Compound, Space group, Functional, Lattice parameter a [angstrom], Unit cell dimension b [angstrom], c-axis length [angstrom], Density [g/cc], ⟨d_NN⟩ [angstrom], Shortest center-to-vertex distance in the Mn coordination polyhedron [angstrom]
Mn₂Ir₅Rh₅, Pmmm, PBEsol, 3.779, 3.787, 11.30, 16.29, 2.650, 2.650